PET-MAD-S 1.6 (machine-learned potential) gives ordered YSc0.5In0.5N2 (space group I-4m2) an enthalpy of formation of -1.51 eV atom⁻¹.
MACE-MPA-0 (machine-learned potential) gives ordered Sn0.5Si3.5C (space group Cm) a Debye temperature ΘD from the average sound velocity of 454.9 K.
rev-vdW-DF2 gives HfAl2ZnN4 (space group Pm) an electron effective mass of 0.33 mₑ.
MACE-MPA-0 (machine-learned potential) predicts that Ni4AgPdSn8 (space group C2/m) (-3% biaxial strain in the (001) plane) has an average volume per atom of 19.7 A^3/atom.
DFT-PBEsol gives UNaF6 (space group R-3) a net magnetization of 0.12 μB/atom.
TASK gives Al2IrCoBe8 (space group P-4m2) (uniaxial [100] strain of +1%) a calculated minimum direct band gap of 0.734 eV.
DFT-PBEsol gives Al3Cu2CoTaScLi (space group Pm) ((001) biaxial strain, ε = +0.8%) a mean density of states in a window of roughly ±0.2 eV centred on EF of 0.711 states/eV per atom, a strain energy per atom of 0.855 meV atom⁻¹ and a mean in-plane stress (negative in compression) of 1.069 GPa.
DFT-PBEsol gives RhCs3F6 (space group C2/m) (uniaxial [010] strain of +2%) (remark: doubtful) an electron effective mass of 2.18 mₑ.
r2SCAN+rVV10 predicts that Ni4Rh (space group I4/mmm) has an enthalpy of formation of 0.03 eV atom⁻¹.
MACE-MPA-0 (machine-learned potential) predicts that ordered Hg0.25Cd0.75S0.75Te0.25 (space group P3m1) has an enthalpy of formation of -0.45 eV atom⁻¹.
AM05 gives AuAgNa2Te2 (space group Ama2) (remark: doubtful: it includes the strain energy of another functional's geometry) an enthalpy of formation of -0.48 eV atom⁻¹.
MACE-MPA-0+D3(BJ) (machine-learned potential) gives ScGaAlN3 (space group P3m1) a lowest optical phonon frequency at Γ (imaginary shown as negative) of 123.7 cm-1.